| Compound | Space group | Method | Formation energy per atom [eV/atom] |
|---|---|---|---|
| Y₂Mg₃As₄ | P4̄3m | MACE-MPA-0 (machine-learned potential) | -0.7 |